compound  system  functional  remark  result
scission of surface-bound Al(C₂H₅)₃ into surface-bound Al(C₂H₅)₂ and C₂H₅ on the Al termination of θ-CuAl₂(001)  -  harmonic transition-state theory on r²SCAN+rVV10//rev-vdW-DF2  the same calculation in rev-vdW-DF2 missed its lab check on barriers; the saddle has no imaginary mode on a rigid slab  log10 of the rate constant of the forward reaction in s⁻¹ at 200 °C 10.9; log10 of the rate constant of the forward reaction in s⁻¹ at 300 °C 11.1; log10 of the rate constant of the forward reaction in s⁻¹ at 400 °C 11.1; log10 k_b (s⁻¹ per site, unit coverages) at 300 °C 9.4; log10 of the reaction probability per gas-surface collision at 300 °C 0.0
gas-phase reaction AlH2(CH3O) → AlH2 + CH3O  -  a collision-limit estimate on r²SCAN-D4//PBE0-D3(BJ) with Lindemann falloff  not checked against measurements  log10 of an upper bound on the rate constant in s⁻¹ at 300 °C, in 100 Pa of N₂ -23.3
bare a-InGaZnO₄  C atom (in C9H17N2Zr; bonded to H, 2 C and Zr; one of 5 alike) of reacted ZrCp(NMe2)3 (split into C9H17N2Zr (on O and Zn) and C2H6N (on Ga)), coverage 0.86 per nm²  r²SCAN ΔSCF on r²SCAN+rVV10 geometries  not checked against measurements; one small patch, and a learned potential made the glass; other products may be lower  core-level C 1s binding-energy shift (relative to C bonded to H, 2 C and Zr in gaseous ZrCp(NMe2)3) 1.39 eV; initial-state part of the C 1s shift (relative to C bonded to H, 2 C and Zr in gaseous ZrCp(NMe2)3) 2.18 eV; final-state (screening) part of the C 1s shift (relative to C bonded to H, 2 C and Zr in gaseous ZrCp(NMe2)3) -0.79 eV
Ge–H bond scission by HF₂⁻(aq) in the SiGe model cluster GeH(SiH₃)F–H  3 further explicit waters, etchant at 1 mol/L, associative path  ωB97M-V/SMD//B3LYP-D4  this method missed its lab check  Gibbs free energy of the reactant complex relative to the separated reactants at 25 °C 14.2 kJ/mol; ΔG of the adduct intermediate with respect to the separate reactants at 25 °C 13.8 kJ/mol; free energy of the second transition state (Ge–H bond breaking and hydrogen transfer) with respect to the isolated reactants at 25 °C 116.9 kJ/mol; product-complex free energy at 25 °C, referenced to the free reactants -12.9 kJ/mol